Simulation summary

Ag2 Cs2 Mg1 Se4 Zn1 (C222, no. 21); DFT-LDA; electron effective mass 0.24 electron masses
Hg2Mg2Se3Te (P-4m2); DFT (PBEsol) (remark: doubtful: the gap is so narrow that the bands may be inverted); electron effective mass 0.04 electron masses